Simulation summary

Compound & Space group & Case & Method & Remark & Result \\
\hline
gaseous (CF3CO)2O⁺ & - & doublet, cation of: trifluoroacetic anhydride & ωB97X-D3(BJ) & - & lowest Hirshfeld partial charge on any F atom -0.03 e; most positive Hirshfeld charge on a single F atom -0.02 e; Hirshfeld atomic charge of each C 0.28 e; lowest Hirshfeld partial charge on any O atom -0.02 e; most positive Hirshfeld charge on a single O atom 0.01 e; lowest Hirshfeld spin population on a single F atom 0.00 \\
LuPd$_{2}$Si$_{2}$ & I4/mmm, No. 139 & after r2SCAN structural relaxation & r2SCAN + Boltzmann transport with a constant mean free path & this method missed its lab check; the bands' parts of the mean Hall coefficient nearly cancel, so unequal scattering could change even its sign & apparent carrier concentration from the magnitude of the mean Hall coefficient at 295 K 10.5 ×10²² cm⁻³; carrier Hall mobility normalised to a mean free path of 1 nm at 295 K 0.542 cm² V⁻¹ s⁻¹ \\
beta-silicon nitride & - & Si$_{N}$, charge 0, spin 1/2, on the N site with 3 Si at a mean 1.73 Å, about C3h symmetry, nucleus: N with 3 Si at 1.73 Å, 5.78 Å from the atom with the most spin, mean of 2 alike & r2SCAN on HSE06 geometries & this charge is never the stable one; in a test radical the isotropic part was over 25% off the all-electron value & ¹⁴N isotropic hyperfine coupling constant 0.74 MHz; ¹⁴N anisotropic hyperfine constant b (A∥ = a + 2b) 0.26 MHz \\
N2O adsorbed on bare θ-TaN(0001), ending in Ta & - & coverage 1.12 per nm², reacted: split into N2 (on Ta) and O (on Ta), 1 N-O bond opened & rev-vdW-DF2 & the same calculation in r2SCAN+rVV10 missed its lab check; the surface is metastable, as it has a lower form; other products may be lower & reactive adsorption energy from the gas (negative if exothermic) -8.44 eV \\
intermediate in the aqueous oxidation of the Si-Si bond of SiH2(OH)-SiF3 (a cluster model of silicon) by HO2⁻ & - & 3 further explicit waters, etchant at 1 mol/L, multistep oxidation; at this point: with the bond whole & B3LYP-D4/C-PCM & - & Si–Si(leaving group) distance 2.362 Å \\
gas-phase reaction Al(C2H5)2(dmap) → Al(CH3N(CH3)CHCH(CH3)O)(C2H5) + C2H6 & - & dmap: 1-dimethylamino-2-propoxide & r2SCAN+rVV10//PBE0-D3(BJ) & the same calculation in ωB97M-V missed its lab check on main-group barriers & enthalpy barrier at 298 K for one step 232.3 kJ/mol \\
gas-phase reaction SiMe3Br → SiMe2Br + Me & - & - & a collision-limit estimate on ωB97M-V//PBE0-D3(BJ) & not checked against measurements & common logarithm of an upper bound on the high-pressure-limit rate constant in s⁻¹ at 200 °C -24.4; common logarithm of an upper bound on the high-pressure-limit rate constant in s⁻¹ at 300 °C -16.8; common logarithm of an upper bound on the high-pressure-limit rate constant in s⁻¹ at 400 °C -11.5 \\
a free-standing (111) film of 3 cation layers cut from polar orthorhombic (Pca21) ZrO2 & - & polar axis c, with 4 H2O taken up on each face and 1 × (H⁺ taken off on the positive face and H⁺ added on the negative face) per 46 Å² cell & one-shot HSE06 on r2SCAN+rVV10 orbitals and geometries & not checked against measurements; some molecules are loosely bound and turn easily; sensitive to the arrangement of H; the k-mesh can miss a band edge & electron affinity from the bulk CBM at the positive polar surface 1.26 eV; electron affinity from the bulk CBM at the negative polar surface 0.67 eV \\
an isolated pair of neutral Co and Zr atoms & - & lowest electronic state found, relative to the separate atoms & scalar-relativistic r2SCAN & not checked against measurements; r2SCAN's free Co atom has a configuration that isn't the lowest in CCSD(T); r2SCAN's free Zr atom has a configuration that isn't the lowest in CCSD(T) & interatomic potential energy U(r) at r = 1.5 Å 2.650 eV; interatomic potential energy U(r) at r = 1.6 Å -0.259 eV; interatomic potential energy U(r) at r = 1.8 Å -2.475 eV \\
low quartz (silica) & - & vanadium substitutional on silicon, ground-state configuration in each charge state & DD-r2SCAN & not checked against measurements & (0/+) donor level above the valence band 3.83 eV; d(E$_{T}$ − E$_{V}$)/dp, +1/0 level 47 meV/GPa; pressure coefficient of the (+1/0) transition level relative to the conduction band, as depth below the CBM 82 meV/GPa \\
thermal atomic layer deposition of Mo on Mo(111) from MoCl$_{4}$ and CH$_{3}$OH, with MoCl$_{4}$ dosed first & - & doses: 10 Pa for 2 s then 100 Pa for 10 s, with 5 s purges & a mean-field microkinetic model on RPBE//rev-vdW-DF2 (worse than guessing on published processes) & this model missed its lab check; saturation is unsure, as dense layers rebuild the surface; etching; that may be false, as this functional puts deposition too far uphill; etching may be this functional's error & net growth per cycle (GPC) of Mo at 400 °C -2.0 atoms/nm² \\
layer of Me-amd* on Rh(111) & - & 1.57 nm² cell, Me-amd: N,N'-dimethylacetamidinate & rev-vdW-DF2 & not checked against measurements & Ē_f per adsorbate (θ = 0.6 nm⁻², zero of energy: CH$_{4}$(g), NH$_{3}$(g), H$_{2}$(g)) 2.91 eV; Ē_f per adsorbate (θ = 1.3 nm⁻², zero of energy: CH$_{4}$(g), NH$_{3}$(g), H$_{2}$(g)) 2.96 eV; Ē_f per adsorbate (θ = 1.9 nm⁻², zero of energy: CH$_{4}$(g), NH$_{3}$(g), H$_{2}$(g)) 3.00 eV; Ē_f per adsorbate (θ = 2.5 nm⁻², zero of energy: CH$_{4}$(g), NH$_{3}$(g), H$_{2}$(g)) 3.02 eV; Ē_f per adsorbate (θ = 3.2 nm⁻², zero of energy: CH$_{4}$(g), NH$_{3}$(g), H$_{2}$(g)) 3.17 eV; Ē_f per adsorbate (θ = 3.8 nm⁻², zero of energy: CH$_{4}$(g), NH$_{3}$(g), H$_{2}$(g)) 3.42 eV \\
amorphous Al$_{2}$O$_{3}$ bearing 7.2 OH groups per square nanometer & - & F atom (in a molecule with no bond to the surface; bonded to H; accepting 2 H bonds from O, donating an H bond to O) of intact adsorbed HF, adsorbed at a surface density of 0.90 × 10¹⁴ per cm² & r2SCAN+rVV10 & one small patch, and a learned potential made the glass; the surface is metastable, as it has a lower form; at best metastable, as a reacted form is lower & F-H bond distance 1.05 Å; min. accepted H-bond length (H···A, donor O) 1.68 Å; H···A contact length of the donated hydrogen bond (A = O) 1.33 Å; z − z(top heavy atom of the adsorbate-free surface) 0.3 Å \\
amorphous In-Ga-O with In:Ga = 1:2 & - & O atom (bonded to 2 In and 2 Ga; 2.32 Å from the defect) at an O vacancy (charge 0; the missing O was bonded to 1 In and 2 Ga; nearest metals Ga at 1.4 Å, Ga at 2.0 Å, In at 2.1 Å, Ga at 3.4 Å and Ga at 3.4 Å) & LAK on r2SCAN geometries & such values missed their lab check; a learned potential made the glass & ¹⁷O NMR quadrupolar coupling parameter C_Q -4.20 MHz \\
BCl$_{3}$(NH$_{3}$) → BCl$_{2}$(NH$_{3}$) + Cl (gas phase) & - & - & B2GP-PLYP-D3(BJ)//ωB97X-D3(BJ) & not checked against measurements & 0 K bond dissociation energy 4.92 eV \\
wurtzite AlN alloyed with Lu at 33.3% of the cation sites & - & (0001) layer biaxially strained by +1%, one quasi-random Al$_{32}$Lu$_{16}$N$_{48}$ structure, one polar domain & LDA & not checked against measurements & piezoelectric stress coefficient e$_{33}$ 2.66 C/m2; piezoelectric stress coefficient e$_{31}$ -0.77 C/m2; piezoelectric stress coefficient e$_{15}$ -0.25 C/m2; effective thin-film piezoelectric coefficient e$_{31}$,f -2.52 C/m2 \\
indium gallium zinc oxide (ZnInGaO$_{4}$) & R3m, No. 160 & vacancy on the O sublattice, ordered structure, O site coordinated by 1 Ga and 3 In, +2 charge state, electron-phonon scattering neglected, defect concentration 1×10²⁰ cm⁻³, T = 300 K, RTA & PBEsol (partly with r2SCAN force constants) + T-matrix and Boltzmann transport & the same calculation in r2SCAN missed its lab check on dopants that give free carriers; the defect's scattering is probably a little low; the real, disordered material conducts heat much less well; a lower structure may have been missed; this charge state may not be the stable one & upper cutoff frequency for 50% of the cumulative phonon thermal conductivity 1.4 THz; phonon mean free path ℓ at which the normalised accumulated κ is 50% 230 nm \\
amorphous phase of In-Ga-Zn-O with 2:1:2 cation stoichiometry & - & Zn atom (bonded to 4 O; 3.58 Å from the defect) at an O vacancy holding one H (charge +1; as H on metal; the missing O was bonded to 3 In and 1 Zn; nearest metals Zn at 1.8 Å, In at 2.2 Å, In at 2.4 Å, In at 2.6 Å and In at 3.2 Å) & r²SCAN & such values missed their lab check; a learned potential made the glass & ⁶⁷Zn C_Q -26.5 MHz; asymmetry η$_{Q}$ of the quadrupole coupling tensor 0.67 \\
gas-phase electron-impact dissociative ionization Ga(OSiH$_{3}$) + e⁻ → Ga⁺ + SiH$_{3}$O + 2e⁻ & - & - & B2GP-PLYP-D3(BJ)//ωB97X-D3(BJ) & not checked against measurements & thermochemical threshold at 0 K 11.10 eV \\
ScNiP & Pnma & r2SCAN structure, axes b < a < c & HSE & its Fermi surface is small, so slight doping could change this greatly; this method found a gap on its coarse mesh, which may be false & (ρ₀λ)_a, constant mean free path 992 ×10⁻¹⁶ Ω m²; resistivity–mean free path product for transport along b, constant-λ approximation 259 ×10⁻¹⁶ Ω m²; ρλ along the c axis at constant λ 748 ×10⁻¹⁶ Ω m²; resistivity × mean free path (constant MFP, based on direction-averaged conductivity) 483 ×10⁻¹⁶ Ω m² \\
gas-phase dissociative electron attachment e⁻ + SiMe2(OSiMe3)2 → (CH3)2SiOSi(CH3)2OSi(CH3)3⁻ (rearranged) + CH3 & - & parent molecule: octamethyltrisiloxane & ωB97M-V//ωB97X-D3(BJ) & not checked against measurements & thermochemical threshold at 0 K 2.97 eV \\
gas-phase dissociative ionization e⁻ + InMe(OSiH3) → InMe + SiH3O⁺ (rearranged) + 2 e⁻ & - & - & CCSD(T)//ωB97X-D3(BJ) & not checked against measurements & thermochemical threshold at 0 K 8.94 eV \\
3C-silicon carbide & F$\bar{4}$3m, No. 216 & V$_{Si}$, 3C polytype, charge -1, spin 3/2, about Td symmetry, nucleus: Si with 4 C at 1.83 to 1.91 Å, 1.83 Å from the atom with the most spin, mean of 12 alike & HSE & the isotropic part lacks core polarization & ²⁹Si principal hyperfine coupling constant (smallest in magnitude) 8.34 MHz; ²⁹Si hyperfine parameter A$_{2}$ (principal values ordered by magnitude) 8.76 MHz; ²⁹Si principal hyperfine coupling constant of largest magnitude 9.06 MHz \\
reactant complex of the gas-phase abstraction Pt(CH3)2(cod) + CH3 → Pt(CH2)(CH3)(cod) + CH4 & - & doublet; cod: 1,5-cyclooctadiene & ωB97M-V//ωB97X-D3(BJ) & not checked against measurements & enthalpy at 298 K with respect to the infinitely separated reactants -30.7 kJ/mol \\